Calculations on Pb on Mg's site in MgZnSe2 in P-4m2 (an ordered alloy) with G₀W₀@r2SCAN + r2SCAN+rVV10 relaxation energies (remark: spin-orbit coupling matters here, and is left out; the host's gap may be too narrow; not converged with the cell's size; not checked against measurements) yield a transition level above valence band (+2/+1) of 0.86 eV and a transition level above valence band (+1/0) of 1.47 eV. With G₀W₀@r2SCAN + r2SCAN relaxation energies, we obtain for the point defect Taᵢ in boron nitride in F-43m, #216 (remark: a lower state may be missing; not converged with the cell's size; spin-orbit coupling matters here, and is left out; less sure for a partly filled d or f shell; an unsure finite-size correction; the host's gap may be too narrow; the guest may have taken a host atom's site; not checked against measurements) a transition level above valence band (+3/+1) of 2.14 eV.